DFT (r2SCAN) predicts that interstitial Mn in WN [Pm-3m] has a QTAIM atomic charge q(Mn) of 1.42 e, a Mn magnetic moment of 1.96 μB, a trace of the relaxation volume tensor of 6.8 Å3 and a nearest Mn–N separation of 2.00 Å. r²SCAN+rVV10 gives one Mn atom on free-standing single-layer 1T-PtSe2 with one Pt atom removed (where it lands from above) (remark: the atom pulls one of the sheet's from its place) a Bader effective charge of Mn, positive for electron loss of 1.17 e, a Mn magnetic moment (Hirshfeld) of 3.31 μB, a M_tot of 3 μB and a minimum Mn–Se separation of 2.50 Å. DFT (r2SCAN) gives Mn_B at the ISF on the (111) plane in BN [F-43m] (charge -1) a Bader charge on Mn at the site closest to the fault plane of 1.32 e, a nearest-neighbor distance of Mn on the site nearest the fault plane of 1.854 Å, a manganese Bader net charge away from the fault (bulk-like site) of 1.30 e and a nearest-neighbor distance of Mn far from the fault of 1.848 Å. r²SCAN+rVV10 gives one Mn atom on free-standing graphene with a Stone-Wales defect (where it lands) a Bader effective charge of Mn, positive for electron loss of 0.64 e, a Mn magnetic moment (Hirshfeld) of 5.31 μB, a M_tot of 5 μB and a minimum Mn–C separation of 2.17 Å. DFT (r2SCAN) predicts that Mn diffusing by the vacancy mechanism in WC [P-6m2] (on C's site, paired with a vacancy of C) has a Bader charge on Mn at the saddle point of -0.39 e, a Mn magnetic moment at the saddle point of 0.09 μB, a relaxation volume ΔV_rel at the transition state of 10.2 Å3, a shortest Mn–C separation in the transition-state geometry of 2.09 Å and a shortest Mn–W separation in the transition-state geometry of 2.23 Å. DFT (r2SCAN) gives Mn_Al at the ISF on the (111) plane in AlN [F-43m] (charge -1) a Bader charge on Mn at the site closest to the fault plane of 1.29 e, a nearest-neighbor distance of Mn on the site nearest the fault plane of 2.041 Å, a manganese Bader net charge away from the fault (bulk-like site) of 1.27 e and a nearest-neighbor distance of Mn far from the fault of 2.042 Å. DFT (r2SCAN) predicts that Mn_In at the inversion domain boundary with the IDB* structure on the (10-10) plane in InN [P6_3mc] (charge -1) (remark: the charge may not stay on the guest) has a Bader charge on Mn at the site closest to the fault plane of 1.39 e, a nearest-neighbor distance of Mn on the site nearest the fault plane of 2.069 Å, a manganese Bader net charge away from the fault (bulk-like site) of 1.39 e and a nearest-neighbor distance of Mn far from the fault of 2.082 Å. r²SCAN+rVV10 gives Mn single atom on pristine 1T-phase HfS2 monolayer, free-standing (where it lands) a Bader effective charge of Mn, positive for electron loss of 1.01 e, a Mn magnetic moment (Hirshfeld) of 3.95 μB, a M_tot of 3 μB, a minimum Mn–S separation of 2.26 Å and a minimum Mn–Hf separation of 3.06 Å. DFT (r2SCAN) predicts that (111) cleavage through a layer of substitutional Mn on Cu sites in Cu [Fm-3m] (4.52 Mn per nm² or 1 per 4 primitive cells of the plane, neutral cell, cut between atomic planes 2.06 Å apart, with Mn in the crystal before cleaving) has a QTAIM atomic charge q(Mn) of 0.69 e, a nearest Mn–Cu separation of 2.527 Å, a Mn magnetic moment of 3.82 μB and an elongation along the sheet normal of 0.10 Å. DFT (r2SCAN) gives interstitial Mn in Ta [Im-3m] a QTAIM atomic charge q(Mn) of -1.05 e, a Mn magnetic moment of 0.0 μB, a trace of the relaxation volume tensor of 16.8 Å3 and a nearest Mn–Ta separation of 2.19 Å. rev-vdW-DF2 gives single Mn atom on freestanding 1H-NbS2 monolayer with an S divacancy formed by removing the top and bottom S atoms of one column (where it lands) a Bader effective charge of Mn, positive for electron loss of 0.55 e, a Mn magnetic moment (Hirshfeld) of 3.99 μB, a M_tot of 4.08 μB, a minimum Mn–S separation of 2.34 Å and a minimum Mn–Nb separation of 2.72 Å.